First-principles data

At the r²SCAN level, the (W_Hf + Y_Zr) complex in HfZrO4 (Pc) (polar orthorhombic phase, Hf and Zr in alternate (001) planes, charge +1, atom: Y with 8 O at 2.21 to 3.00 Å, part of the defect) shows a QTAIM atomic charge of Y in the ground state of 2.25 e.